With ωB97X-D3(BJ), we obtain for the gas-phase protolysis W(CH3)4(OH)2 + H2O → W(CH3)3(OH)3 + CH4 a W–C interatomic distance for the bond that reacts in the first reactant of 2.18 Å, a Mayer bond index for the W-C bond that reacts in the first reactant of 1.04, a Hirshfeld atomic charge on tungsten in reactant 1 of 0.70 e, a H–O bond length (reacting bond, second reactant) of 0.96 Å and a Mayer bond order in reactant 2 of the H–O bond involved in the reaction of 1.00.